Simulation summary

| Compound | Symmetry | Functional | net magnetization [μB per atom] |
|---|---|---|---|
| Li$_3$YPdBi$_2$ | R3m | r²SCAN+rVV10 | 0.00 |
| Ag$_2$BaSnTe$_4$ | I222 | r²SCAN+rVV10 | 0.00 |
| TiCuP | Pnma | DFT-r2SCAN | 0.00 |
| spinel magnesium indium selenide | - | r²SCAN+rVV10 | 0.00 |
| CsSeO2F | Cm | DFT-r2SCAN | 0.00 |
| Li$_3$WO$_3$N | R3m | DFT-r2SCAN | 0.00 |
| KAlSn | P4/nmm | DFT-r2SCAN | 0.00 |
| Ca$_3$BN$_4$ | P4/mmm | DFT-r2SCAN | 0.00 |
| K3Sr2As3 | I-42m | r²SCAN+rVV10 | 0.00 |
| B2 ScMg | Pm-3m | DFT-PBEsol | 0.00 |
| Tl$_2$MgSiSe$_4$ | C2/c | r²SCAN+rVV10 | 0.00 |
| ordered Mg$_{0.5}$Zn$_{1.5}$TiO$_4$ | Cc | DFT-r2SCAN | 0.00 |